Q: What does PBEsol ΔSCF on r²SCAN geometries give for Li on Be's site next to a vacancy of O in wurtzite BeO (space group P63mc) (charge +1, atom: Be with 3 O at 1.54 to 1.55 Å, 2.1 Å from the defect) (remark: such values missed their lab check, which had only other elements)?
A: The core-level Be 1s binding-energy shift (relative to the perfect crystal) is 1.35 eV.

Task: estimate the PBEsol ΔSCF on r²SCAN geometries result for the (H_{i} + Be_{Ga}) complex in beta-Ga2O3 (charge 0, on the Ga site with 4 O at 1.84 to 1.87 Å, atom: Be with 4 O at 1.60 to 1.94 Å, part of the defect) (remark: such values missed their lab check, which had only other elements).
Answer: core-level Be 1s binding-energy shift (relative to Be on Ga's site at charge -1) 0.58 eV

Q: What does PBEsol ΔSCF on r²SCAN geometries give for the (O_{i} + Be_{Si}) complex in 4H-SiC (4H polytype, charge -2, on the Si site with 4 C at 1.89 to 1.90 Å, atom: Be with 1 O at 1.53 Å and 3 C at 1.86 to 1.87 Å, part of the defect) (remark: such values missed their lab check, which had only other elements)?
A: The core-level Be 1s binding-energy shift (relative to Be on Si's site at charge -2) is -0.05 eV.

Q: What does r²SCAN ΔSCF give for the (P_{In} + Be_{In}) complex in zinc-blende InP (space group F-43m) (charge -1, atom: Be with 4 P at 2.22 Å, part of the defect) (remark: such values missed their lab check, which had only other elements; one k-point can split like atoms by about 0.3 eV)?
A: The core-level Be 1s binding-energy shift (relative to Be on In's site at charge -1) is -0.20 eV.

Task: estimate the PBEsol ΔSCF on r²SCAN geometries result for the (Li_{i} + Be_{Ga}) complex in alpha-GaN (charge 0, atom: Be with 4 N at 1.70 to 1.97 Å and 1 Li at 2.10 Å, part of the defect) (remark: such values missed their lab check, which had only other elements).
Answer: core-level Be 1s binding-energy shift (relative to Be on Ga's site at charge -1) 0.68 eV

Task: estimate the r²SCAN ΔSCF result for Be on Al's site next to Ge on Al's site in wurtzite AlN (space group P63mc) (charge 0, atom: Be with 4 N at 1.80 to 1.92 Å, part of the defect) (remark: such values missed their lab check, which had only other elements).
Answer: core-level Be 1s binding-energy shift (relative to Be on Al's site at charge -1) 0.57 eV